| formula | symmetry | system | theory | result |
|---|---|---|---|---|
| nickel monotelluride | R$\bar{3}$m | under uniaxial strain of +2% in the [1$\bar{1}$00] direction, other dimensions fixed | HSE12s+SOC | DOS within ~0.2 eV of E$_F$ 0.543 states/eV per atom; average v$_F$ 6.301 10⁵ m/s |
| EuGe2-type barium silicide | - | at 2 gigapascals | r²SCAN | DOS within ~0.2 eV of E$_F$ 0.309 states/eV per atom; direction-averaged Drude plasma frequency 3.753 eV; bare in-plane plasma frequency ω$_p$,ab 4.017 eV; c-axis Drude plasma frequency 3.161 eV; directionally averaged resistivity–mean free path product 24.60 10⁻¹⁶ Ω m²; product of resistivity and electron mean free path in the ab plane 22.44 10⁻¹⁶ Ω m² |
| Ti-Ru compound Ti$_4$Ru | I4/m | lattice fixed to that of Zr$_4$Ru | WC | DOS within ~0.2 eV of E$_F$ 1.747 states/eV per atom |
| V-Pd compound V$_8$Pd | I4/mmm | at 3 gigapascals | DFT-LDA | DOS within ~0.2 eV of E$_F$ 1.046 states/eV per atom |